With RPBE, we obtain for S replacing Al at the θ-CuAl$_{2}$(001)/WC-type TaN(0001) coincidence interface (Al-terminated CuAl$_{2}$, Ta-terminated TaN) (area per solute 1.08 nm², supercell with 3:15 surface cells, rotation angle 15°, in-plane strains in TaN of 0.1% and -3.7%) (remark: not checked against measurements; an idealized interface, with no sites tried inside the TaN) a segregation energy from a substitutional site in bulk CuAl2 (negative if bound) (most stable site) of -0.81 eV.